Computed values

Q: What does r2SCAN give for ordered Hf1.5Zr0.5Al (space group Fmm2, #42)?
A: The resistivity times mean free path along worst axis is 19.5 ×10⁻¹⁶ Ω m².

Task: estimate the r2SCAN result for Ca3Au4Zn7 (space group C2/m, #12).
Answer: elastic constant (C11) 121 GPa, elastic constant (C12) 54.0 GPa, elastic constant (C13) 54.2 GPa, elastic constant (C22) 130 GPa, elastic constant (C23) 64.7 GPa and elastic constant (C33) 102 GPa

Q: What does r2SCAN+U give for Ba2CuZnFe2F14 (space group C2/c, #15)?
A: The hole mass (along b) is 24 m_e.

Task: estimate the r2SCAN+rVV10 result for 3R-Lu2CCl2.
Answer: mean electron effective mass 0.51 electron masses

Task: estimate the r2SCAN result for HfCoSi (space group P4/nmm, #129).
Answer: states at the Fermi level 0.71 per eV per atom

Q: What does r2SCAN give for Tm3CuSiS7 (space group P63)?
A: The hole mass (in the ab plane) is 1.0 m_e and the hole mass (along c) is 3.5 m_e.

Q: What does r2SCAN give for Ca2CuGa (space group P2_1/m, #11)?
A: The plasma frequency is 3.75 eV, the rms Fermi velocity is 5.27 ×10⁵ m/s, the resistivity times mean free path is 20.1 ×10⁻¹⁶ Ω m², the lowest plasma frequency is 1.98 eV, the highest plasma frequency is 5.74 eV and the resistivity times mean free path along best axis is 9.34 ×10⁻¹⁶ Ω m².

Q: What does r2SCAN give for RhPt3 (space group I4/mmm, #139)?
A: The field gradient Vzz (Rh) is 0.21 ×10²¹ V/m² and the field gradient's asymmetry (Rh) is 0.00.

Q: What does r2SCAN+rVV10 give for C10H6Br2Cl4CuN2 (space group C2/c)?
A: The electrons per atom (filled shells, H 1s) is 0.7, the band centre from the valence band top (filled shells, H 1s) is -6.21 eV, the electrons per atom (filled shells, Br 4p) is 5.0, the band centre from the valence band top (filled shells, Br 4p) is -2.34 eV, the electrons per atom (filled shells, Cl 3p) is 5.3 and the band centre from the valence band top (filled shells, Cl 3p) is -2.22 eV.

Q: What does r2SCAN give for TiW (space group Pmmn)?
A: The width of hyperbolic range is 0.00 eV and the mean interband ε2 from 800 to 2500 nm is 50.

Q: What does r2SCAN give for ordered Sr0.5Ca0.5MgSn (space group P-3m1, #164)?
A: The shear modulus is 29.8 GPa, the Young's modulus is 71.0 GPa, the Poisson ratio is 0.19, the density is 4.03 g/cm³, the hydrostatic bulk modulus is 35.9 GPa and the universal anisotropy index is 0.53.

Q: What does r2SCAN give for Hf4AlAs (space group I422)?
A: The shear modulus is 89.2 GPa, the Young's modulus is 219 GPa, the Poisson ratio is 0.23, the density is 11.6 g/cm³, the hydrostatic bulk modulus is 135 GPa and the universal anisotropy index is 0.13.